compound; space group; case; method; remark; root-mean-square displacement of the atoms from their lattice sites [Å]; largest principal strain against the perfect crystal at equal volume (in any cell, uncertain by up to 2 points) [%]
Cu; Fm-3m; randomly placed F atoms on Cu sites, 12.0 per 100 lattice sites; PBEsol; the lattice partly rebuilt itself on relaxing; 0.37; 2.2
Ir; Fm-3m, no. 225; random substitution of iridium by tungsten, 12.0 defects per 100 lattice sites; PBEsol; -; 0.04; 0.1
ZrN; Fm-3m, no. 225; random substitution of zirconium by copper, 12.0 defects per 100 lattice sites, i.e. 24% of the Zr sublattice; PBEsol; "the lattice partly rebuilt itself on relaxing; not fully relaxed"; 0.43; 0.6
Rh; Fm-3m, no. 225; random substitution of rhodium by gallium, 12.0 defects per 100 lattice sites; PBEsol; -; 0.04; 0.3